{"compound": "InGaZnO₄ (amorphous, low density, 5.24 g/cm³)", "system": "O atom (bonded to 1 In and 2 Zn; to 1 In, 1 Ga and 2 Zn without the defect; 3.05 Å from the defect) at interstitial H (charge -1; as a hydroxyl; nearest metals Zn at 2.5 Å, Zn at 2.6 Å, In at 2.8 Å, Ga at 2.9 Å and Zn at 3.1 Å)", "method": "HSE06 on r2SCAN geometries", "remark": "such values missed their lab check; a learned potential made the glass; the structure isn't a minimum in HSE06; metals trap two of the electrons, and in HSE06 such forms are almost never as stable as charge +1", "¹⁷O quadrupole coupling constant (C_Q) [MHz]": 4.86}
{"compound": "amorphous oxide of Ga and Zn in the atomic ratio 2:1", "system": "O atom (bonded to 2 Ga and 1 Zn at 1.84 to 2.04 Å), undefected host, quenched structure no. 4", "method": "DFT (r2SCAN)", "remark": "such values missed their lab check; a learned potential made the glass", "¹⁷O quadrupole coupling constant (C_Q) [MHz]": 5.06, "EFG asymmetry parameter η": 0.68}
{"compound": "amorphous 5:1:6 indium-gallium-zinc oxide", "system": "O atom (bonded to 1 In and 2 Zn; 3.33 Å from the defect) at an O vacancy (charge +2; the missing O was bonded to 2 In and 2 Zn; nearest metals Zn at 2.2 Å, In at 2.2 Å, Zn at 2.6 Å, In at 2.6 Å and Ga at 3.3 Å)", "method": "LAK on r2SCAN geometries", "remark": "such values missed their lab check; a learned potential made the glass", "¹⁷O quadrupole coupling constant (C_Q) [MHz]": 5.06}
{"compound": "amorphous 1:3:6 indium-gallium-zinc oxide", "system": "O atom (bonded to 1 Ga and 3 Zn; to 1 Ga and 2 Zn without the defect; 3.53 Å from the defect) at interstitial H (charge -1; as a hydroxyl; nearest metals Zn at 2.4 Å, In at 2.6 Å, Ga at 2.6 Å, Ga at 2.6 Å and Zn at 2.7 Å)", "method": "DFT (r2SCAN)", "remark": "such values missed their lab check; a learned potential made the glass; metals trap two of the electrons, and in HSE06 such forms are almost never as stable as charge +1", "¹⁷O quadrupole coupling constant (C_Q) [MHz]": 1.89, "EFG asymmetry parameter η": 0.89}
{"compound": "amorphous oxide of In and Ga in the atomic ratio 3:1", "system": "O atom (bonded to 3 In; 2.97 Å from the defect) at interstitial H (charge -1; as H on metal; nearest metals In at 1.9 Å, In at 1.9 Å, In at 2.4 Å, In at 3.1 Å and In at 3.2 Å)", "method": "DFT (r2SCAN)", "remark": "such values missed their lab check; a learned potential made the glass; usually not the lowest form at this charge", "¹⁷O quadrupole coupling constant (C_Q) [MHz]": 4.80, "EFG asymmetry parameter η": 0.74}
{"compound": "amorphous In-Ga oxide (In:Ga = 1:2)", "system": "O atom (bonded to 1 In and 2 Ga; 1.95 Å from the defect) at interstitial H (charge -1; as a hydroxyl; nearest metals Ga at 2.5 Å, In at 2.7 Å, Ga at 2.8 Å, Ga at 3.0 Å and In at 3.1 Å)", "method": "DFT (r2SCAN)", "remark": "such values missed their lab check; a learned potential made the glass; metals trap two of the electrons, and in HSE06 such forms are almost never as stable as charge +1", "¹⁷O quadrupole coupling constant (C_Q) [MHz]": 4.82, "EFG asymmetry parameter η": 0.45}
{"compound": "amorphous In-Ga-Zn oxide (In:Ga:Zn = 1:4:1)", "system": "O atom (bonded to 2 Ga and 1 Zn; 2.66 Å from the defect) at an O vacancy (charge 0; the missing O was bonded to 2 Ga and 1 Zn; nearest metals Ga at 1.6 Å, Zn at 1.7 Å, Ga at 2.2 Å, Ga at 2.6 Å and In at 3.3 Å)", "method": "HSE06 on r2SCAN geometries", "remark": "such values missed their lab check; a learned potential made the glass", "¹⁷O quadrupole coupling constant (C_Q) [MHz]": 5.79}
{"compound": "amorphous 2:1:3 indium-gallium-zinc oxide", "system": "O atom (bonded to 1 In, 1 Ga and 2 Zn at 1.94 to 2.17 Å), undefected host, quenched structure no. 4", "method": "HSE06 on r2SCAN geometries", "remark": "such values missed their lab check; a learned potential made the glass; the sign means little, as η is near 1", "¹⁷O quadrupole coupling constant (C_Q) [MHz]": 1.11}